Computed values

Compound & Case & Method & Remark & Shortest O–Mo bond length [Å] & Longest O–Mo bond length [Å] & d(O–Ru_ads) [Å] \\
\hline
0.5 ML O(3-fold hollow)/Mo(110)-(2×1) & surface O atom (bonded to 3 Mo, and to Ru of the adsorbate; 0.1 Å above the adsorbate-free surface's top heavy atom) beside reacted tricarbonyl(2,3-dimethylbutadiene)ruthenium (split into C8H10O2Ru (on Mo and O) and CO (on Mo)), coverage 0.89 per nm² & r2SCAN+rVV10 & other products may be lower & 2.04 & 2.20 & 2.16 \\